## SnNbP2O8 (C2/m)
r²SCAN results
highest spin moment in any atom-centred sphere: 0.45 μB

## manganolangbeinite (K2Mn2S3O12)
r2SCAN+U results
highest spin moment in any atom-centred sphere: 4.31 μB
splitting between spin-up and spin-down bands averaged over the top 1 eV of filled states: 0.002 eV
average spin splitting in the lowest 1 eV of unoccupied states: 0.003 eV

## Ce3NaCs4Te8 (R-3m)
r2SCAN+rVV10 results
highest spin moment in any atom-centred sphere: 0.66 μB

## Hf2Cr3Si (P63/mmc)
r²SCAN results
highest spin moment in any atom-centred sphere: 1.81 μB

## MnZnP2O7 (P-1)
r2SCAN+U results
highest spin moment in any atom-centred sphere: 4.22 μB

## ReMnPb2O6 (I4mm)
r2SCAN+U results
highest spin moment in any atom-centred sphere: 4.01 μB

## CoMg3O4 (Cmmm)
r2SCAN+U results
highest spin moment in any atom-centred sphere: 2.61 μB

## C10H10CuN2O4 (P-1)
r2SCAN+rVV10 results
highest spin moment in any atom-centred sphere: 0.66 μB

## CoZnF5 (P-1)
r2SCAN+U results
highest spin moment in any atom-centred sphere: 3.11 μB

## OsU3Cs2O12 (R-3m)
r²SCAN results
highest spin moment in any atom-centred sphere: 1.26 μB

## InNi3 (Pmmn)
r²SCAN results
highest spin moment in any atom-centred sphere: 0.40 μB

## Zn3Rh12Cr (P4/mmm)
r²SCAN results
highest spin moment in any atom-centred sphere: 2.56 μB